First-principles data

Compound & Theory & Remark & Preferred charge state when the Fermi level lies at the middle of the band gap [e] \\
\hline
Lu-for-Mo substitution in a freestanding 2H-phase MoS2 monolayer & r²SCAN+rVV10 & a further charge may be stable & -1 \\